Simulation summary

r2SCAN meta-GGA run on NASICON-type sodium zirconium phosphate finished: electron density-of-states effective mass = 9.8 m_0, CB effective density of states at 300 K = 7.7e+20 cm^-3, ΔE to next CB = 0.00 eV, mh = 2.2 m_0, hole density-of-states effective mass = 2.5 m_0, valence band effective density of states Nv at 300 K = 1e+20 cm^-3
r²SCAN+U run on orthorhombic Mg14FeVO16 [No. 47] finished: electron density-of-states effective mass = 5.1 m_0, CB effective density of states at 300 K = 2.8e+20 cm^-3, E(next same-spin CB) − E(lowest CB) = 0.01 eV, hole density-of-states effective mass = 28 m_0, valence band effective density of states Nv at 300 K = 3.6e+21 cm^-3, spacing between the uppermost valence band and the next one of like spin = 0.00 eV
r²SCAN+rVV10 run on monoclinic ordered K0.5Na0.5YCl4 [No. 10] finished: electron density-of-states effective mass = 3.9 m_0, CB effective density of states at 300 K = 1.9e+20 cm^-3, ΔE to next CB = 0.53 eV, mh = 13 m_0, hole density-of-states effective mass = 17 m_0, valence band effective density of states Nv at 300 K = 1.8e+21 cm^-3
r²SCAN+U+rVV10 run on VMoO5 [P4/n] finished: electron density-of-states effective mass = 2.8 m_0, CB effective density of states at 300 K = 1.2e+20 cm^-3, E(next same-spin CB) − E(lowest CB) = 0.00 eV, mh = 16 m_0, hole density-of-states effective mass = 27 m_0, valence band effective density of states Nv at 300 K = 3.5e+21 cm^-3